DFT results

ordered Ba0.5Sr1.5Si3 (Amm2)
functional: DFT (PBEsol)
enthalpy of formation: -0.46 eV atom⁻¹

ScPtPdZn (I-4m2)
functional: DFT (r2SCAN)
enthalpy of formation: -0.95 eV atom⁻¹

ordered BaSb1.5As0.5P (P1)
functional: DFT (PBEsol)
enthalpy of formation: -0.54 eV atom⁻¹

ordered Cs0.25Rb0.75Au (R-3m)
functional: optPBE-vdW
remark: doubtful: it includes the strain energy of another functional's geometry
enthalpy of formation: -0.45 eV atom⁻¹